Computed values

Ba$_5$Ca (P4/mmm, no. 123), neutral vacancy on the Ba sublattice (next to 8 Ba), simulation box of 24 atoms | HSE06 hybrid DFT | N(E) within ~0.4 eV of E$_F$: 1.301 states/eV per atom
F$_4$Zr (I4$_1$/amd, no. 141), Ti incorporated on the Zr sublattice, 1 in every 8 substituted | DD-r2SCANH | theoretical maximum gap around the Fermi energy: 8.847 eV | theoretical gap between the highest occupied and lowest unoccupied levels: 8.847 eV
Cd$_3$Mg$_2$Se$_3$Te$_2$(11-20) (R3m, no. 160), thickness t = 4.4 Å | HSE06 hybrid DFT | E$_{vac}$ − E$_{CBM}$: 3.22 eV
FeHf$_3$Mn$_2$(1 1 0) (P4/mmm, no. 123), thickness t = 8.8 Å | r2SCAN meta-GGA | N(E) within ~0.2 eV of E$_F$: 0.729 states/eV per atom | spin polarization ratio near the Fermi energy: -61.42 % | largest single-site spin moment (m$_{max}$): 3.232 μB
Ge4SSeTe2 (R3m), neutral O interstitial, 32-atom cell, from the pure elements | DFT (PBEsol) (remark: doubtful: the cells may differ in a second way, such as a distortion that only some of them made, so their differences needn't come from the stated change) | energy of formation: -0.72 eV
Mn4AuC2As (P-6m2) | r2SCAN meta-GGA | N(E) within ~0.2 eV of E$_F$: 0.386 states/eV per atom | spin polarization ratio near the Fermi energy: -6.83 % | largest single-site spin moment (m$_{max}$): 2.748 μB
AlMgPt$_2$ (I4/mmm, no. 139) | PET-OMat-S (machine-learned potential) | volume per atom: 15.1 A^3/atom
Hf$_2$STe$_3$ (C2/m, no. 12), sheet, 1 ML | r2SCAN+D3(BJ) | ⟨d$_{NN}$⟩: 2.702 Å | z$_{max}$ − z$_{min}$ of the atomic positions: 3.950 Å | cell parameter a: 3.900 Å | cell length b: 13.41 Å
Ge$_2$N$_8$Si$_3$Sn (R-3m, no. 166), neutral antisite Sn on the Si sublattice, pure-element reservoirs, 28-atom supercell | PET-OMAD-S+D3(BJ) (machine-learned potential) | energy of formation: 4.34 eV
Mg4ZnCd3S8 (P1) | DFT (PBEsol) | average electron effective mass: 0.20 m0
Co$_2$Si$_2$Zr (I4/mmm, no. 139), Pd incorporated on the Co sublattice, 1 in every 10 substituted | DFT-LDA | N(E) within ~0.4 eV of E$_F$: 0.608 states/eV per atom
AgNiPd$_6$ (P4/mmm, no. 123), neutral antisite Pd on the Ag sublattice, pure-element reservoirs, 32-atom supercell | PET-OMat-S (machine-learned potential) | energy of formation: 0.10 eV
PtB (P-3m1) | r2SCAN meta-GGA | cell parameter a: 3.090 Å | cell length c: 5.620 Å | crystallographic density D$_x$: 14.72 g/cm³ | ⟨d$_{NN}$⟩: 2.080 Å | separation of the closest pair of atoms: 2.036 Å [expt.: PtB (P63/mmc): density 17.253 g/cm³ (X-ray)]
GeIn$_2$Te$_6$(1 0 0) (C2/c, no. 15), thickness t = 12.4 Å | HSE06 hybrid DFT | theoretical smallest valence-to-conduction band gap at the same k-point: 0.578 eV
Ca2La4As3N2 (I4/mmm), neutral As vacancy (8-fold site), 33-atom cell, from the pure elements | SevenNet-0 (machine-learned potential) | energy of formation: 3.58 eV
NiPtCoSi3 (R3m) | DFT (PBEsol) | N(E) within ~0.4 eV of E$_F$: 0.485 states/eV per atom
wolframite InTaO4 (P2/c), Nb substituting for In, 1 in 4 | HSE06 hybrid DFT | theoretical maximum gap around the Fermi energy: 3.528 eV | theoretical gap between the highest occupied and lowest unoccupied levels: 1.450 eV | total magnetic moment per cell: 2 μB | largest single-site spin moment (m$_{max}$): 1.476 μB
HInKSb (R3m, no. 160) | r2SCAN+D3(BJ) | formation energy: -0.38 eV atom⁻¹
MoNiP$_2$Sr (I-4m2, no. 119), neutral vacancy on the Sr sublattice, simulation box of 25 atoms | TM | N(E) within ~0.4 eV of E$_F$: 0.533 states/eV per atom
double perovskite LaMgNaO$_6$W (C2/m, no. 12), Rb incorporated on the Na sublattice, 1 in every 4 substituted | MS-PBEl (remark: doubtful: it includes the strain energy of another functional's geometry) | substitution energy: 0.52 eV
CuGaMn(11-20) (P-6m2, no. 187), thickness t = 8.1 Å | AM05 (remark: doubtful: it includes the strain energy of another functional's geometry) | surface formation energy: 1.90 J/m^2
Pd3CuO6 (Cmmm) | DFT (PBEsol) | N(E) within ~0.4 eV of E$_F$: 0.345 states/eV per atom
Ge$_2$La$_2$Sn (P4/mbm, no. 127), Al incorporated on the Sn sublattice, 1 in every 6 substituted | HISS | N(E) within ~0.4 eV of E$_F$: 0.337 states/eV per atom
Ru5PdGa5Pb (P1), far pair | DFT (PBEsol) (remark: doubtful: the cell, or its vacuum, may be too small for this result) | pair binding energy (negative = bound): -0.046 eV
Sr2CoWO6 (I4/m), (100) surface, 11.0 Å film | HISS (remark: not the ground state; doubtful: this k-mesh is coarse for a metal) | IP: 6.35 eV
Al$_3$N$_2$O$_6$Sc$_3$ (C2/m, no. 12), neutral vacancy on the Sc sublattice (6-fold site), simulation box of 28 atoms | RS-DDH (remark: doubtful) | theoretical maximum gap around the Fermi energy: 1.589 eV
Ga$_2$Pt$_2$Zn(1 0 0) (P4/mbm, no. 127), thickness t = 10.4 Å | HSE06 hybrid DFT | WF: 4.84 eV
MnFe4Ni5 (P4/m), (110) surface, 11.7 Å film | r2SCAN meta-GGA | ⟨d$_{NN}$⟩: 2.445 Å | film thickness (nucleus to nucleus): 11.21 Å | separation of the closest pair of atoms: 2.394 Å
Co$_5$RuTa$_2$ (Cmmm, no. 65), Zr incorporated on the Ta sublattice, 1 in every 8 substituted | HISS | N(E) within ~0.4 eV of E$_F$: 0.283 states/eV per atom
Sc$_5$SiTe$_5$ (P-1, no. 2), P incorporated on the Te sublattice (site 3 of 3), 1 in every 15 substituted | SCAN+rVV10 (remark: doubtful: it includes the strain energy of another functional's geometry) | substitution energy: 0.10 eV
3C-IrO$_3$Sr | DFT (PBEsol) | volume per atom: 12.1 A^3/atom
Cu$_8$P (I4/mmm, no. 139) | BEEF-vdW | N(E) within ~0.4 eV of E$_F$: 0.309 states/eV per atom